First-principles data

r2SCAN meta-GGA run on H at an interstitial site in low-density amorphous InGaZnO₄, ρ = 4.75 g cm⁻³ (remark: a learned potential made the glass; the activation energy is too high, to judge by measurements) finished: σ(Em) for long-range migration from the deepest site, over samples, q = +1 = 0.22 eV
r²SCAN+rVV10 run on bare (0001)-oriented Ru, band of the rock of CH3 bonded to N (mixed with the Hf-N stretch of N bonded to two C and Hf; skeletal bend at N bonded to two C and two Ru; the 4th highest in wavenumber of 4 such; 2 modes per cell) at the reacting site after the step Hf(NMe2)4 → Hf(NMe2)3* + NMe2*, 1.0 nm² cell (remark: such values missed their lab check in r2SCAN+rVV10; the product may have lower forms) finished: harmonic vibrational frequency (intensity-weighted average) = 520 1/cm, harmonic frequency with H replaced by D = 450 1/cm
TASK on r²SCAN+rVV10 geometries run on hexagonal 2H-WSe₂ (P63/mmc) with W sites 4.17% occupied by Ru (6.7×10²⁰ dopants/cm³), bulk layered crystal, periodic array of neutral dopants, at the undoped r2SCAN+rVV10 lattice, site symmetry mm2, no spin-orbit coupling (remark: not checked against measurements; another form is close in energy, and other methods may prefer it) finished: shift caused by doping in the lowest of the levels split from the top of the valence band = -0.100 eV, spectral weight of the lowest VBM-derived level = 84 %, ΔE on doping of the 2nd-lowest split VBM level = 0.369 eV, spectral weight in the next-to-lowest level arising from valence band edge splitting = 11 %
RPBE ΔSCF on r²SCAN+rVV10 geometries run on adsorbate-free Ta (110) facet, F atom (bonded to 3 Ta of the surface; one of 4 alike) of reacted hexafluorobutadiene (split into 4 × F (on Ta) and C4F2 (on Ta)), coverage 0.81 per nm² (remark: its lab check passed, but had no case like this; other products may be lower) finished: F 1s core-level binding energy relative to EF (calibrated against one experimental peak) = 685.27 eV
ωB97M-V/SMD//B3LYP-D4 run on Si(OH)₃-SiH₂F + CH3CO3H reaction (aqueous Si-Si oxidation, cluster model of Si), 3 further explicit waters, etchant at 1 mol/L, multistep oxidation (remark: this method missed its lab check) finished: Gibbs free energy of association of the separated reactants into the reactant complex at 25 °C = 15.3 kJ mol⁻¹, Gibbs free energy of the intermediate (bond intact) relative to the separated reactants at 25 °C = 30.3 kJ mol⁻¹, relative Gibbs energy of TS2 at 25 °C (forming Si–O, breaking Si–Si and O–O, separated reactants = 0) = 58.8 kJ mol⁻¹, Gibbs free energy of the product complex relative to the separated reactants at 25 °C = -570.2 kJ mol⁻¹
r2SCAN meta-GGA run on zircon-type HfSiO₄, Bi_{Hf}, net spin 1 μB at charge 0 and 0 μB at charge -1 (remark: such values missed their lab check) finished: emission FWHM at 0 K for electron capture in charge state 0 = 0.58 eV
r²SCAN on HSE06 geometries run on A-type La₂O₃, (F_{O} + N_{O}) complex, charge -1, spin 1/2, on the O site with 6 La at a mean 2.73 Å and the O site with 4 La at a mean 2.39 Å, about Cs symmetry, nucleus: La with 7 O at 2.31 to 2.77 Å, 3.96 Å from the atom with the most spin (remark: this charge is never the stable one; the defect's images may have set the spin's place) finished: net unpaired spin inside the atomic Voronoi polyhedron = 0.008 electrons
HSE06 hybrid DFT run on GaAs, (Sn_{Ga} + Hᵢ) complex, charge +1, spin 1/2, about C3v symmetry, nucleus: As with 1 H at 1.56 Å, 3 Ga at 2.48 Å and 1 Sn at 2.95 Å, 2.95 Å from the atom with the most spin (remark: this charge is never the stable one; the isotropic part lacks core polarization; in a test radical the isotropic part was over 25% off the all-electron value) finished: smallest-magnitude principal value of the ⁷⁵As hyperfine tensor = 387 MHz, intermediate-magnitude principal value of the ⁷⁵As hyperfine tensor = 438 MHz, principal HFCC A(⁷⁵As), greatest in magnitude = 438 MHz
r2SCAN meta-GGA run on β-Ga₂O₃, (Sn_{Ga} + Hᵢ) complex, charge 0, on the Ga site with 6 O at 1.94 to 2.07 Å, atom: Sn with 6 O at 2.02 to 2.12 Å, part of the defect finished: net Bader charge on Sn in the ground state = 2.54 e
HSE06 on r²SCAN geometries run on amorphous multicomponent oxide with In, Ga and Zn cations in a mole ratio of 1:3:6, Zn atom (bonded to 4 O; 2.98 Å from the defect) at an O vacancy (charge 0; the missing O was bonded to 1 Ga and 3 Zn; nearest metals Ga at 1.6 Å, Zn at 1.7 Å, Zn at 1.8 Å, Zn at 2.7 Å and Zn at 3.0 Å) (remark: such values missed their lab check; a learned potential made the glass) finished: nuclear quadrupole coupling constant C_Q of ⁶⁷Zn = -17.4 MHz
PBEsol on r²SCAN geometries run on TiSi in Pnma, Fe migration by the vacancy mechanism, on Ti's site, paired with a vacancy of Ti, axes b < c < a (remark: not checked against measurements) finished: solute–vacancy binding energy (positive = attractive) = 0.35 eV
r2SCAN meta-GGA run on Zn solute atom at the Σ3 (111) symmetric tilt grain boundary about [11̄0] in fcc Ir, substituting for Ir 2.2 Å from the boundary plane, one solute atom per 0.77 nm² (remark: this method missed its lab check) finished: segregation energy relative to a substitutional site in bulk Ir (negative = favorable segregation) = -0.13 eV
r²SCAN+rVV10 run on zb-ZnO:Li,B with Li on 8.33% and B on 8.33% of cation sites, stress-free, one quasi-random Zn40Li4B4O48 cell finished: effective coordination number of O = 3.1, d_mean(O), bond length = 1.807 Å
r²SCAN+rVV10 run on Sr/Mo co-substituted HfO₂ (monoclinic, P21/c) with cation fractions of 3.12% and 3.12%, respectively, stress-free, one quasi-random Hf30SrMoO64 cell finished: average AIM (Bader) charge of Sr = 1.58 e, average AIM (Bader) charge of Hf = 2.72 e, average AIM (Bader) charge of Mo = 2.84 e, average AIM (Bader) charge of O = -1.34 e
rev-vdW-DF2 with HSE06 band edges run on C-type Sc₂O₃, Moᵢ, with the pure elements as reservoirs (remark: a lower state may be missing; not checked against measurements) finished: E_form (EF at midgap) = 3.75 eV, favoured charge state with the Fermi energy at the middle of the band gap = 1 e
r²SCAN+rVV10 run on amorphous silicon nitride with excess silicon and 13 at.% incorporated H (SiN:H, simulated as Si₅₂N₅₆H₁₆), one He atom, at one cell's bottleneck, in a ring of 6 Si and 6 N atoms, centred 1.89 Å from the nearest atom of the undisturbed glass, closest contact He to N 2.14 Å, at the transition state (remark: the glass is a bond-switching model) finished: He Bader charge = -0.06 e, maximum displacement magnitude among the glass matrix atoms = 0.26 Å, glass strain energy = 0.20 eV
LAK on r²SCAN geometries run on amorphous multicomponent oxide with In, Ga and Zn cations in a mole ratio of 10:1:1, In atom (bonded to 5 O; 2.22 Å from the defect) at an O vacancy (charge +2; the missing O was bonded to 2 In and 1 Zn; nearest metals Zn at 1.9 Å, In at 2.2 Å, In at 2.3 Å, In at 3.2 Å and In at 3.5 Å) (remark: such values missed their lab check, which had only other elements; a learned potential made the glass) finished: quadrupole coupling constant C_Q of ¹¹⁵In = 187 MHz
DFT (PBEsol) run on B1 MgO in which 1 Mg atoms are replaced by B and 1 O atoms by N, in 16 formula units, lowest arrangement found, stress-free, space group Cm (remark: not checked against measurements) finished: lowest Γ-point optical phonon frequency (32-atom cell, no LO-TO splitting) = 198 1/cm, highest zone-centre optical phonon frequency in the 32-atom cell without LO-TO splitting = 1206 1/cm
rev-vdW-DF2 run on Cu(cyclo[CH2CH2CHCHCH2CHCHCH])(hfac) adsorbed on Al/Cu-terminated η2-CuAl(001) (axes b < c < a), hfac: hexafluoroacetylacetonate (remark: close to its periodic image, so may depend on the cell's size) finished: q_ads (Bader) = -2.81 e, work function change upon adsorption at one adsorbate per 1.48 nm² = 0.23 eV, highest adsorbate normal-mode frequency (harmonic approximation) = 3094 1/cm
HSE06 hybrid DFT run on rhombohedral LaAlO₃ in R3̄c, Mn_{Al} (remark: this charge state isn't settled) finished: closest manganese–oxygen distance, charge state -1 = 2.05 Å, Mn displacement from the ideal lattice site, charge state -1 = 0.00 Å
RPBE//r²SCAN+rVV10 run on amorphous HfO₂ film surface carrying 6.7 fluorine atoms per nm², ligand transfer F* + GeCl4 → Cl* + GeFCl3, which hands Cl to a top Hf atom (originally bonded to 5 F and 1 O), 1.19 nm² cell (remark: not checked against measurements; one patch of a glass that a learned potential made; the surface is metastable, as it has a lower form) finished: reactant adsorption energy before reaction (negative means binding) = 0.36 eV, energy change of reaction, separated reactants to products after desorption = 0.40 eV, reaction energy before product desorption, relative to the separated reactants = 0.55 eV, energy of the desorbed gaseous product relative to its adsorbed state = -0.16 eV
rev-vdW-DF2 run on single Zn adatom on TiN(111) with 1 ML of F occupying the sites of the next N layer (remark: the same calculation in r2SCAN+rVV10 missed its lab check on barriers; a barrier under about 0.01 eV isn't resolved; an idealized termination) finished: adatom migration barrier for hopping in the most favorable direction = 0.001 eV
DD-r²SCAN run on β-Si₃N₄, (Ti_{Si} + Hᵢ) complex, net spin 1 μB at charge -2 and 0 μB at charge -3, in a metastable form at charge -2 (remark: the pair isn't bound at some charges) finished: (2-/3-) thermodynamic transition level above the valence band edge = 6.06 eV, (2-/3-) thermodynamic transition level below the conduction band edge = 0.89 eV
HSE06 on r²SCAN geometries run on amorphous multicomponent oxide with In, Ga and Zn cations in a mole ratio of 1:1:2, O atom (neighbours Ga at 1.82 Å (which has 3 O), Zn at 1.87 Å (4 O), Zn at 1.95 Å (4 O); 3.23 Å from the defect) at an O vacancy with one H 3.4 Å away (charge 0; as H on metal; the missing O was bonded to 1 Ga and 3 Zn; the metals nearest to the vacant site are Zn at 1.8 Å, Ga at 1.8 Å, Zn at 2.9 Å, Zn at 3.4 Å and Zn at 3.4 Å) (remark: a learned potential made the glass; this form is never the stable one in HSE06) finished: l = 0 component of the spin population in the atom's PAW augmentation sphere = 0.006 electrons, atomic p spin population (PAW sphere) = 0.085 electrons
HSE06 on r²SCAN geometries run on Be-substituted GaAlAs₂ (P-4m2, 12.5% of the Al sublattice, dopant concentration 1.4×10²¹ cm⁻³), ordered alloy, periodic array of neutral dopants, at the undoped r2SCAN lattice, no spin-orbit coupling (remark: not checked against measurements) finished: Fermi-surface band velocity as a fraction of the undoped band's, corrected for folding by the dopant superlattice = 1.02, spectral weight of the unfolded band at the Fermi surface = 96 %, Be-derived fraction of the band at the Fermi level EF = 1.9 %, wavefunction weight of the undoped band on the replaced atom at kF = 1.1 %
r2SCAN meta-GGA run on luzonite Ga₃AlAs₄ in P4̄3m, Pt_{Al}, an ordered alloy finished: platinum Bader net charge at a total defect charge of +2 = -0.30 e, platinum Bader net charge at a total defect charge of -2 = -0.49 e
RPBE run on 2H-WSe₂ in P6₃/mmc, (Cl_{Se} + O_{Se}) complex, 2H polytype, at the measured lattice, charge +1, C3v symmetry, local vibrational mode: the 2nd highest of 4, 2-fold degenerate finished: harmonic wavenumber ν̃ = 487 1/cm
PBE0-D3(BJ)/SMD//B3LYP-D4 run on Si–N bond-breaking reaction between H₃PO₄ and Si(NH₂)₂-NH in the Si3N4 model ring Si(NH₂)₂NH(SiH₂NH)₃ under aqueous conditions, 3 further explicit waters, etchant at 1 mol/L, associative path (remark: this method missed its lab check) finished: Gibbs free energy of the product complex relative to the separated reactants at 25 °C = -98.7 kJ mol⁻¹
r²SCAN-D4/SMD//B3LYP-D4 run on HF₂⁻-mediated In–O bond scission in the In₂O₃ model cluster In(OH)F(H₂O)-OIn(OH)₂(H₂O) in water, 3 further explicit waters, etchant at 1 mol/L, an alternative to the lowest path found, a path on which the metal first binds the new group (remark: this method missed its lab check; the metal has fewer neighbors than in many solids, so may react far more easily than its film; the metal may hold too few waters; ωB97M-V's barriers on metals are below measured ones; forms with a further bridge, which can be much lower, were left out) finished: Gibbs free energy barrier at 25 °C (largest rise from the reactants or any preceding minimum) = 44.6 kJ mol⁻¹
harmonic transition-state theory on r²SCAN+rVV10//rev-vdW-DF2 run on reaction TiBr4* → TiBr3* + Br* on Al-terminated γ-TiAl(110) precovered with 6.6 C2H5 per nm², 1.37 nm² cell (remark: the same calculation in rev-vdW-DF2 missed its lab check on clean surfaces' barriers; the barrier may be too high, as the path starts above the reactants' lowest state; the surface itself rearranges; the energy of spin polarization is rev-vdW-DF2's; the layer rearranges into a higher form than its reference, and a lower one may exist; may include a further rebuilding of the surface; the slab's lower magnetic state isn't used; may be too fast, as any rise to the separated fragments isn't counted) finished: log10 of the probability of reaction per impinging gas molecule at 300 °C, provided the layer does not block it = -17.3
rev-vdW-DF2 run on clean Si(001)-(2×1) surface, band of the bend of SiH bonded to C and two Si (mixed with the C-Si stretch of SiH2 bonded to C and Si; skeletal bend at C bonded to four Si; the highest in wavenumber of 3 such; one mode per cell) at the reacting site after the step Si2H6(g) → Si2H5* + H* (at the two atoms of one dimer (bare Si and bare C)), 2.4 nm² cell (remark: not checked against measurements; the product may have lower forms) finished: infrared intensity per cell for polarization perpendicular to the surface = 2.2 km/mol
r2SCAN meta-GGA run on an extra Ni atom in amorphous GeO2, charge -1, Fermi level at mid-gap, mean over cells' lowest sites (remark: not checked against measurements; a learned potential made the glass; charge or spin leaves the guest in some cells) finished: solution energy with bulk nickel as the reference state = 2.95 eV, solution energy relative to a free Ni atom = -1.64 eV